First-principles data

Calculations on ZnAl4O7 (zinc aluminum oxide) (space group C2/c, No. 15) with r2SCAN yield a volume of 11.3 Å³ per atom.

With r2SCAN, we obtain for RbBiO2 (space group C2/c) a volume of 21.4 Å³ per atom.